## BaSrEuBi2 (P2/m), 1 + 1 superlattice
PBEsol results
average distance from Ba to its 11 nearest neighbors: 3.833 Å
average distance from Eu to its 11 nearest neighbors: 3.789 Å